Computed values

Ca$_3$GeF$_2$ [Cmcm, No. 63] by DFT-HSE06 (remark: doubtful) -> hole mass (harmonic mean over directions) 0.373 m_e
ZnPbSn2P3Sb [P1], -0.5% biaxial strain in the (100) plane by PET-OMAD-S (machine-learned potential) -> volume 26.6 Å³ per atom
CdCN2 [R-3m], +1% biaxial strain in the (0001) plane, other dimensions held by rev-vdW-DF2 -> theoretical smallest direct gap 2.186 eV
AgPdPtSi [P4mm, No. 99] by PBEsol+SOC -> density of states within about 0.2 eV of the Fermi level 0.293 states/eV per atom, mean Fermi velocity 6.820 10⁵ m/s
ordered Sn$_{0.25}$Si$_{0.75}$O$_2$ [Immm, No. 71] by DFT-HSE06 -> theoretical band gap 5.71 eV
InCu$_4$Sc [F$\bar{4}$3m, No. 216] by DFT-r2SCAN -> volume 14.4 Å³ per atom
In2HfBr2I4 [C2/m] by DFT-r2SCAN -> mean electron mass 1.10 electron masses
NbTa$_2$K$_3$O$_9$ [P$\bar{3}$m1, No. 164] by optB88-vdW -> theoretical band gap 1.91 eV